Simulation summary

According to PBEsol+DMFT, tetragonal Ti4Ir2Co4NiPtAl4 in I-42m, no. 121 has a largest paramagnetic-state d-shell local moment at long times of 0.761 Bohr magnetons, a largest equal-time local magnetic moment of any d shell of 1.561 Bohr magnetons and a quasiparticle mass renormalization of 2.094.

At the PBEsol+DMFT level, tetragonal TiMnCo6 in P4/mmm, no. 123 (biaxially strained by +0.5% in the (001) plane) shows a largest paramagnetic-state d-shell local moment at long times of 1.298 Bohr magnetons, a largest equal-time local magnetic moment of any d shell of 2.404 Bohr magnetons and a quasiparticle mass renormalization of 1.864.

At the PBEsol+DMFT level, tetragonal TiHfIn in P4/nmm, no. 129 (at the lattice parameters of ScHfIn) shows a largest paramagnetic-state d-shell local moment at long times of 0.316 Bohr magnetons, a largest equal-time local magnetic moment of any d shell of 1.675 Bohr magnetons and a quasiparticle mass renormalization of 1.194.

At the PBEsol+DMFT level, tetragonal Co2AlSn in P4/mmm, no. 123 (P4/mmm atomic arrangement with 33% mixed pairs) shows a largest paramagnetic-state d-shell local moment at long times of 0.362 Bohr magnetons, a largest equal-time local magnetic moment of any d shell of 1.348 Bohr magnetons and a quasiparticle mass renormalization of 1.697.

At the PBEsol+DMFT level, monoclinic AlVSe4 in P2/m, no. 10 shows a largest paramagnetic-state d-shell local moment at long times of 0.417 Bohr magnetons, a largest equal-time local magnetic moment of any d shell of 1.815 Bohr magnetons and a quasiparticle mass renormalization of 1.330.

At the PBEsol+DMFT level, monoclinic MnCoFe2Ni2 in P2/m, no. 10 shows a largest paramagnetic-state d-shell local moment at long times of 2.038 Bohr magnetons and a largest equal-time local magnetic moment of any d shell of 2.736 Bohr magnetons.

At the PBEsol+DMFT level, hexagonal Fe3Sn in P63/mmc, no. 194 shows a largest paramagnetic-state d-shell local moment at long times of 1.649 Bohr magnetons, a largest equal-time local magnetic moment of any d shell of 2.248 Bohr magnetons and a quasiparticle mass renormalization of 4.316.

At the PBEsol+DMFT level, cubic Mn7Fe in Fm-3m, no. 225 shows a largest paramagnetic-state d-shell local moment at long times of 0.567 Bohr magnetons, a largest equal-time local magnetic moment of any d shell of 2.090 Bohr magnetons and a quasiparticle mass renormalization of 1.726.

According to PBEsol+DMFT, Mn4SSe3 in Amm2 (on the lattice of Zn4SSe3) has a largest paramagnetic-state d-shell local moment at long times of 4.732 Bohr magnetons and a largest equal-time local magnetic moment of any d shell of 4.760 Bohr magnetons.

According to PBEsol+DMFT, monoclinic Fe3Pd2Ni in C2/m, no. 12 (under an applied pressure of 9 GPa) has a largest paramagnetic-state d-shell local moment at long times of 2.426 Bohr magnetons and a largest equal-time local magnetic moment of any d shell of 2.696 Bohr magnetons.

At the PBEsol+DMFT level, D019 Fe3Ga (-3% equibiaxial strain in (0001), other strain components zero) shows a largest paramagnetic-state d-shell local moment at long times of 1.263 Bohr magnetons, a largest equal-time local magnetic moment of any d shell of 2.080 Bohr magnetons and a quasiparticle mass renormalization of 3.245.

At the PBEsol+DMFT level, rhombohedral Pd2Co3Ni2 in R3m, no. 160 (biaxially strained by -2% in the (11-20) plane) shows a largest paramagnetic-state d-shell local moment at long times of 1.392 Bohr magnetons, a largest equal-time local magnetic moment of any d shell of 1.813 Bohr magnetons and a quasiparticle mass renormalization of 3.336.

At the PBEsol+DMFT level, hexagonal Ti2FeN in P63/mmc, no. 194 (at the lattice parameters of Hf2FeN) shows a largest paramagnetic-state d-shell local moment at long times of 1.528 Bohr magnetons, a largest equal-time local magnetic moment of any d shell of 2.291 Bohr magnetons and a quasiparticle mass renormalization of 2.524.

According to PBEsol+DMFT, RbRuF6 in R-3m has a largest paramagnetic-state d-shell local moment at long times of 2.618 Bohr magnetons and a largest equal-time local magnetic moment of any d shell of 2.852 Bohr magnetons.

According to PBEsol+DMFT, orthorhombic Mn2PtPd in Pmmm, no. 47 (remark: not the ground state) has a largest paramagnetic-state d-shell local moment at long times of 3.930 Bohr magnetons and a largest equal-time local magnetic moment of any d shell of 4.026 Bohr magnetons.

According to PBEsol+DMFT, tetragonal iron mononitride in I4/mmm, no. 139 has a largest paramagnetic-state d-shell local moment at long times of 1.972 Bohr magnetons, a largest equal-time local magnetic moment of any d shell of 2.516 Bohr magnetons and a quasiparticle mass renormalization of 4.194.

At the PBEsol+DMFT level, monoclinic NiWSe4 in P2/c, no. 13 (under uniaxial strain of -0.75% in the [100] direction) shows a largest paramagnetic-state d-shell local moment at long times of 0.196 Bohr magnetons, a largest equal-time local magnetic moment of any d shell of 1.083 Bohr magnetons and a quasiparticle mass renormalization of 1.174.

At the PBEsol+DMFT level, orthorhombic Nb2RuIrO8 in Imm2, no. 44 (biaxially strained by +1% in the (001) plane) shows a largest paramagnetic-state d-shell local moment at long times of 0.806 Bohr magnetons and a largest equal-time local magnetic moment of any d shell of 1.430 Bohr magnetons.

According to PBEsol+DMFT, Mn2FeZn3 in P4/mmm (remark: not the ground state) has a largest paramagnetic-state d-shell local moment at long times of 2.860 Bohr magnetons and a largest equal-time local magnetic moment of any d shell of 3.159 Bohr magnetons.

At the PBEsol+DMFT level, monoclinic Ta3VN5 in Cm, no. 8 shows a largest paramagnetic-state d-shell local moment at long times of 0.666 Bohr magnetons, a largest equal-time local magnetic moment of any d shell of 1.803 Bohr magnetons and a quasiparticle mass renormalization of 1.664.

According to PBEsol+DMFT, Ru3Ir4 in I4/mmm (on the lattice of Ni3Ir4) has a largest paramagnetic-state d-shell local moment at long times of 0.106 Bohr magnetons, a largest equal-time local magnetic moment of any d shell of 1.554 Bohr magnetons and a quasiparticle mass renormalization of 1.090.

According to PBEsol+DMFT, FeGaIn in Pmmm has a largest paramagnetic-state d-shell local moment at long times of 0.545 Bohr magnetons, a largest equal-time local magnetic moment of any d shell of 1.816 Bohr magnetons and a quasiparticle mass renormalization of 1.665.

According to PBEsol+DMFT, FeRh4AuGa2 in P4/mmm (+3% biaxial strain in the (001) plane) has a largest paramagnetic-state d-shell local moment at long times of 2.963 Bohr magnetons and a largest equal-time local magnetic moment of any d shell of 3.102 Bohr magnetons.

At the PBEsol+DMFT level, Ru9Al in P-6m2 (on the lattice of Ru9Co) shows a largest paramagnetic-state d-shell local moment at long times of 0.103 Bohr magnetons, a largest equal-time local magnetic moment of any d shell of 1.577 Bohr magnetons and a quasiparticle mass renormalization of 1.172.

According to PBEsol+DMFT, tetragonal Co2PdGeSi2 in P4/mmm, no. 123 (under an applied pressure of 12 GPa) has a largest paramagnetic-state d-shell local moment at long times of 0.276 Bohr magnetons, a largest equal-time local magnetic moment of any d shell of 1.324 Bohr magnetons and a quasiparticle mass renormalization of 1.485.

According to PBEsol+DMFT, orthorhombic CsCoS2 in Immm, no. 71 (-2.25% equibiaxial strain in (100), other strain components zero) has a largest paramagnetic-state d-shell local moment at long times of 0.639 Bohr magnetons, a largest equal-time local magnetic moment of any d shell of 1.651 Bohr magnetons and a quasiparticle mass renormalization of 1.608.

At the PBEsol+DMFT level, monoclinic TiMnSe4 in P2/m, no. 10 shows a largest paramagnetic-state d-shell local moment at long times of 2.944 Bohr magnetons and a largest equal-time local magnetic moment of any d shell of 3.219 Bohr magnetons.

At the PBEsol+DMFT level, tetragonal Co5Al4 in I4/mmm, no. 139 shows a largest paramagnetic-state d-shell local moment at long times of 0.522 Bohr magnetons, a largest equal-time local magnetic moment of any d shell of 1.472 Bohr magnetons and a quasiparticle mass renormalization of 1.853.

According to PBEsol+DMFT, orthorhombic Zr3Nb3N4O6 in Amm2, no. 38 has a largest paramagnetic-state d-shell local moment at long times of 0.344 Bohr magnetons, a largest equal-time local magnetic moment of any d shell of 1.502 Bohr magnetons and a quasiparticle mass renormalization of 1.236.

At the PBEsol+DMFT level, tetragonal PdTa2O6 in P42/mnm, no. 136 shows a largest paramagnetic-state d-shell local moment at long times of 1.607 Bohr magnetons and a largest equal-time local magnetic moment of any d shell of 1.719 Bohr magnetons.

At the PBEsol+DMFT level, monoclinic Ag2Sb2MnTe6 in C2/m, no. 12 shows a largest paramagnetic-state d-shell local moment at long times of 4.026 Bohr magnetons and a largest equal-time local magnetic moment of any d shell of 4.117 Bohr magnetons.

According to PBEsol+DMFT, trigonal Co2Cu3In5 in P3m1, no. 156 has a largest paramagnetic-state d-shell local moment at long times of 0.890 Bohr magnetons, a largest equal-time local magnetic moment of any d shell of 1.632 Bohr magnetons and a quasiparticle mass renormalization of 2.404.